{"compound": "SiH3(NEt2) adsorbed on fluorinated monoclinic HfO2(-111), with 18.3 F per nm²", "system": "coverage 0.76 per nm², intact", "method": "r2SCAN+rVV10", "remark": "the surface is metastable, as it has a lower form; a bond of the surface opens", "shortest adsorbate–surface H–Hf distance [Å]": 2.11, "largest Δd(Si-H) on adsorption [Å]": 0.067, "largest Δd(Si-N) on adsorption [Å]": -0.031}